polar orthorhombic (Pca21) Hf₀.₅Zr₀.₅O₂ with Tm on 6.25% of the cation sites and compensating vacancies on 1.56% of the O sites, no applied stress, one quasirandom Hf₁₅Zr₁₅Tm₂O₆₃ supercell, single-domain homogeneous reversal, Pbcm-mediated, O crossing from one side of the cation planes to the other
functional: LDA
remark: not checked against measurements
ferroelectric switching barrier: 148.1 meV per formula unit
reaction energy of polarization switching, E_final − E_initial, without dopant rearrangement: 2.9 meV per formula unit
switched charge density along c divided by two (Ps): 66.3 μC cm⁻²

Y on a Hf site at the (110) twin boundary of monoclinic HfO₂, charge state -1, one solute atom per 1.15 nm²
functional: r²SCAN
remark: not checked against measurements; no finite-size charge correction
E_seg,min (from a substitutional site in bulk HfO₂, negative if bound): -0.50 eV

quartz (SiO₂) (P3₂21, No. 154), Mg substituting for Si paired with interstitial Cu (Mg_Si–Cuᵢ), charge +2, spin 3/2, about C1 symmetry, nucleus: O with 1 Si at 1.63 Å, 1 Cu at 1.85 Å and 1 Mg at 1.92 Å, 3.13 Å from the atom with the most spin
functional: r2SCAN on HSE06 geometries
remark: in a test radical the isotropic part was over 25% off the all-electron value
¹⁷O A_iso: -11.8 MHz
electron–nuclear dipolar coupling constant T for ¹⁷O (A∥ = A_iso + 2T): -5.62 MHz

clean vicinal Si(001)-2×1 with rebonded SB steps, reaction C2H2(g) → C2H2* (addition to dangling bonds; one C atom bonds to each site) at two neighbouring rebonded atoms at a step's foot (bare Si and bare Si), 4.73 nm² surface cell
functional: RPBE//r2SCAN+rVV10
remark: not checked against measurements; a structure isn't fully relaxed; its electronic state is in doubt; the steps were kept buckled, though a level form with spins is lower in some methods
overall reaction energy, from the separated reactants to the product: -2.55 eV